r2SCAN meta-GGA run on Li4BaBi2 (space group R-3m, rhombohedral) finished: volume per atom = 26.2 Å³/atom
MACE-MPA-0 (machine-learned potential) run on RuNiCu (space group Imm2, orthorhombic) finished: volume per atom = 12.3 Å³/atom